Calculated properties

LDA predicts that Ti2Co3Al3 in P4mm (remark: doubtful: it includes the strain energy of another functional's geometry) has a ΔHf of -0.4 eV atom⁻¹.

PBEsol predicts that Al₂Ti₆O in P-3m1 has a ΔHf of -0.9 eV atom⁻¹.

PBEsol predicts that scheelite-type VCeO₄ has a ΔHf of -3.0 eV atom⁻¹.

PBEsol predicts that Al₂RuCuCo₄ in Cmmm has a ΔHf of -0.1 eV atom⁻¹.

rVV10 predicts that Pb₂FeC₆As₆ in P-31m has a ΔHf of 1.1 eV atom⁻¹.

HSE06 predicts that PdCo₂Fe₂Ni₂ in Pm (Pm ordered phase, 46% dissimilar pairs) (remark: doubtful: it includes the strain energy of another functional's geometry) has a ΔHf of -0.1 eV atom⁻¹.

WC gives Ba4Ga3Pb in Pmm2 (remark: doubtful: it includes the strain energy of another functional's geometry) a ΔHf of -0.5 eV atom⁻¹.

LDA predicts that SnPbSe₂ in Amm2 (remark: doubtful: it includes the strain energy of another functional's geometry) has a ΔHf of -0.4 eV atom⁻¹.

r2SCAN gives IrC₄N₂H₄Br₂ in Cmmm (remark: doubtful: it includes the strain energy of another functional's geometry) a ΔHf of -0.1 eV atom⁻¹.

r2SCAN gives Li₂UBa₂S₅ in C2/m a ΔHf of -2.1 eV atom⁻¹.

HSE06 predicts that ZnFe₆Ge in P4/mmm (remark: doubtful: it relaxed to a cell whose proportions differ from the given one's by over 8%) has a ΔHf of -0.1 eV atom⁻¹.

LDA gives NbSrB₄ in P6/mmm a ΔHf of -0.5 eV atom⁻¹.

PBEsol predicts that Sr2ScNbO6 in I4/m has a ΔHf of -3.2 eV atom⁻¹.

MACE-MPA-0 (machine-learned potential) predicts that LaMg₅Sr₄ in P4/mmm has a ΔHf of -0.1 eV atom⁻¹.

HSE06 gives SrLaPt2P2 in P-3m1 (remark: doubtful: it includes the strain energy of another functional's geometry) a ΔHf of -1.4 eV atom⁻¹.

HSE06 gives BiSr₂SbO₂S₃ in P-1 (P-1 ordered phase, 60% dissimilar pairs) a ΔHf of -1.6 eV atom⁻¹.